First-principles data

At the r²SCAN level, Cu2HgGeTeS3 (Cm) shows a formation enthalpy of -0.29 eV per atom.

At the r2SCAN+rVV10 level, Ba₂MgBi₂F₂ (No. 129) shows a formation enthalpy of -2.26 eV per atom.

At the r²SCAN level, LiAgCdSnSe₂S₂ (No. 5) shows a formation enthalpy of -0.71 eV per atom.

At the r²SCAN level, Mg₅HfO₄(BO₃)₂ (No. 10) shows a formation enthalpy of -3.00 eV per atom.

At the r2SCAN+U level, MoO(OH) (No. 160) shows a formation enthalpy of -1.62 eV per atom.

At the r2SCAN+rVV10 level, Zn2Sn2As3P (C2) shows a formation enthalpy of -0.25 eV per atom.

At the r2SCAN+rVV10 level, Cs₂Ge₂O₃ (No. 199) shows a formation enthalpy of -1.62 eV per atom.

According to HSE06, strontium metatantalate (No. 12) has a formation enthalpy of -3.09 eV per atom.